Computed values

Task: estimate the r2SCAN result for an In atom (bonded to 6 O at 2.12 to 2.36 Å) in amorphous In-Ga mixed oxide with a molar In-to-Ga ratio of 1:1 (quenched structure 6, no defects) (remark: such values missed their lab check, which had only other elements; a learned potential made the glass).
Answer: quadrupole coupling C_Q of ¹¹⁵In 236 MHz and field-gradient asymmetry η 0.51

Task: estimate the r2SCAN result for an In atom (bonded to 7 O at 2.08 to 2.38 Å) in amorphous In-Ga mixed oxide with a molar In-to-Ga ratio of 2:1 (quenched structure 8, no defects) (remark: such values missed their lab check, which had only other elements; a learned potential made the glass).
Answer: quadrupole coupling C_Q of ¹¹⁵In -254 MHz and field-gradient asymmetry η 0.25

Task: estimate the LAK on r²SCAN geometries result for an In atom (bonded to 5 O; 3.41 Å from the defect) at interstitial H (charge -1; as a hydroxyl; nearest metals Zn at 2.4 Å, Zn at 2.4 Å, Zn at 2.5 Å, In at 2.5 Å and In at 3.1 Å) in amorphous In-Zn mixed oxide with a molar In-to-Zn ratio of 5:1 (remark: such values missed their lab check, which had only other elements; a learned potential made the glass; metals trap two of the electrons, and in HSE06 such forms are almost never as stable as charge +1; includes a lasting rearrangement of the glass).
Answer: quadrupole coupling C_Q of ¹¹⁵In -235 MHz

Q: What does LAK on r²SCAN geometries give for an In atom (bonded to 5 O; 3.83 Å from the defect) at interstitial H (charge -1; as H on metal; nearest metals In at 1.8 Å, In at 1.9 Å, In at 3.0 Å, In at 3.4 Å and Zn at 3.7 Å) in amorphous In-Zn mixed oxide with a molar In-to-Zn ratio of 2:1 (remark: such values missed their lab check, which had only other elements; a learned potential made the glass; usually not the lowest form at this charge; includes a lasting rearrangement of the glass)?
A: The quadrupole coupling C_Q of ¹¹⁵In is -189 MHz.

Task: estimate the LAK on r²SCAN geometries result for an In atom (with a share of the trapped electrons; neighbours O at 2.12, 2.13 and 2.14 Å; nearest metal In at 2.88 Å; 1.76 Å from the defect) at an O vacancy (charge 0; the missing O was bonded to 3 In; nearest metals In at 1.8 Å, In at 2.0 Å, In at 2.6 Å, In at 3.5 Å and In at 3.8 Å) in amorphous form of In$_{2}$O$_{3}$ (remark: such values missed their lab check, which had only other elements; a learned potential made the glass; the structure isn't a minimum in HSE06).
Answer: quadrupole coupling C_Q of ¹¹⁵In -221 MHz and field-gradient asymmetry η 0.37

Task: estimate the HSE06 on r²SCAN geometries result for an In atom (bonded to 4 O; to 5 O without the defect; 2.51 Å from the defect) at an O vacancy (charge +2; the missing O was bonded to 1 In and 2 Ga; nearest metals Ga at 2.4 Å, In at 2.5 Å, Ga at 2.5 Å, In at 3.1 Å and Ga at 3.6 Å) in amorphous In-Ga mixed oxide with a molar In-to-Ga ratio of 1:2 (remark: such values missed their lab check, which had only other elements; a learned potential made the glass; includes a lasting rearrangement of the glass).
Answer: quadrupole coupling C_Q of ¹¹⁵In -386 MHz

Q: What does r2SCAN give for an In atom (bonded to 5 O; 3.97 Å from the defect) at interstitial H (charge -1; as a hydroxyl; nearest metals Ga at 2.4 Å, In at 2.8 Å, In at 3.0 Å, In at 3.2 Å and Ga at 3.2 Å) in amorphous 3:2:1 indium-gallium-zinc oxide (remark: such values missed their lab check, which had only other elements; a learned potential made the glass; it may ionize in a larger cell; metals trap two of the electrons, and in HSE06 such forms are almost never as stable as charge +1; includes a lasting rearrangement of the glass)?
A: The quadrupole coupling C_Q of ¹¹⁵In is 222 MHz and the field-gradient asymmetry η is 0.72.